Computed values

crystal  symmetry  case  method  remark  result  experiment
Sr3Ti2O6  I4/mmm, tetragonal  (101)-oriented surface, 11.5 Å film  HISS  -  near-Fermi-level density of states (DOS, window half-width ≈ 0.2 eV) 0.183 states/eV per atom  -
ZrNi2Si2  I4/mmm  Fe substituting for Ni, 1 in 10  HSE06 hybrid DFT  -  near-Fermi-level density of states (DOS, window half-width ≈ 0.4 eV) 0.378 states/eV per atom  -
LaYLu2O6  Pmn2_1, orthorhombic  -  DFT (PBEsol)  -  mean nearest-neighbour (NN) distance of yttrium for a coordination number of 8 2.537 Å  -
SnGe7C2  I-4m2, tetragonal  -  DFT-LDA  -  near-Fermi-level density of states (DOS, window half-width ≈ 0.4 eV) 0.232 states/eV per atom  -
Ca4SnO5  I4, tetragonal  -  DFT (PBEsol)  -  effective mass of electrons 0.65 m0  -
zinc-blende HgSe  F-43m  -  r2SCAN meta-GGA  -  a-axis length 6.192 Å  a = 6.085 Å
Ca3Pd2Ga3Ge  P-62m, hexagonal  (10-10)-oriented surface, 6.3 Å film  HSE06 hybrid DFT  doubtful: it includes the strain energy of another functional's geometry  E_surf 0.9 J m⁻²  -
CuIn5  I4/mcm, tetragonal  -  DFT (PBEsol)  -  volume 23 Å³/atom  -
LaSc3Co4Ge2Si2  I4mm  -  MACE-MPA-0 (machine-learned potential)  doubtful: it relaxed to a cell whose proportions differ from the given one's by over 8%  G_H 43.64 GPa; modulus of elasticity (Hill average) 110.9 GPa; maximum zone-centre vibrational frequency of the computational cell 356.1 cm-1; excess enthalpy over a mechanical mixture of P4mm La2Co2GeSi and P4mm Sc2Co2GeSi 33.67 meV per atom; polycrystalline Poisson's ratio ν (Hill average) 0.271; v_L (polycrystal) 4.904 km s⁻¹  -
MoNi3  P6_3/mmc, hexagonal  Co substituting for Mo, 1 in 6  DFT (PBEsol)  -  substitution energy E_sub 0.2 eV  -
K2NiF4-type Ca2SiO4  -  (100)-oriented surface, 3.6 Å film  SG4  -  E_surf 1.0 J m⁻²  -
SrAl6  P4/mmm, tetragonal  -  r2SCAN meta-GGA  -  near-Fermi-level density of states (DOS, window half-width ≈ 0.4 eV) 0.284 states/eV per atom  -
Ag2CdSiS2Se2  C2, monoclinic  -  evGW@r2SCAN  -  computed max. energy gap near E_F 1.666 eV; computed E_gap (HOMO-LUMO) 1.666 eV  -
BaSrAl4  F-43m, cubic  Ca substituting for Sr, 1 in 4  PET-OMAD-S (machine-learned potential)  -  substitution energy E_sub -0.1 eV  -
In4NAs3  Amm2  neutral In-on-As antisite (site 1 of 2), 32-atom cell  r2SCAN+D4  -  near-Fermi-level density of states (DOS, window half-width ≈ 0.4 eV) 0.165 states/eV per atom  -
Gd2ZnO4  C2/m, monoclinic  -  HSE06 hybrid DFT  -  computed max. energy gap near E_F 4.528 eV; computed E_gap (HOMO-LUMO) 4.528 eV; largest local spin magnetic moment μ_spin 6.922 μB  -